DFT results

Within SevenNet-0 (machine-learned potential), SnTiBr6 [No. 225] is found to have an arithmetic mean of the Voigt and Reuss shear moduli of 8.75 GPa, a VRH-averaged elastic modulus E of 23.70 GPa, a single-crystal elastic constant C11 of 56.98 GPa, a single-crystal elastic constant C12 of 12.14 GPa, a single-crystal elastic constant C44 of 4.09 GPa and a ν (Hill average) of 0.354.

Within r²SCAN+rVV10, Ge4SeTe3 [No. 6] (-0.8% uniaxial strain along [100]) (remark: doubtful: the cells may differ in a second way, such as a distortion that only some of them made, so their differences needn't come from the stated change) is found to have an electron effective mass m* of 0.15 m_0.

Within GGA-PBEsol, CrGeAl2 [I4/mmm] (+3.6% shear strain between [100] and [001]) is found to have a net magnetic moment μ of 0.00 Bohr magnetons per atom.

Within GGA-PBE, V6Fe11B5 [C2/m] is found to have a max. atomic spin moment ms of 1.920 Bohr magnetons.

Sc3RhCo2 [No. 123] was studied in PBEsol+DMFT, where its max. long-lived d moment (PM state) equals 0.223 Bohr magnetons, its largest instantaneous d-shell magnetic moment equals 1.414 Bohr magnetons and its ratio of the quasiparticle effective mass to the band mass equals 1.423.

Within PBEsol+SOC, Ba2RhPdSn4 [Amm2] (+3% biaxial strain in the (100) plane) is found to have a computed band gap of 0.00 eV.

Within GGA-PBEsol, Hf2CN [No. 12] (at 3 GPa) is found to have a mean density of states in a window of roughly ±0.2 eV centred on EF of 0.222 states/eV per atom.

Within GGA-PBEsol, Sc2AlSi2 [No. 71] is found to have a computed band gap of 0.00 eV.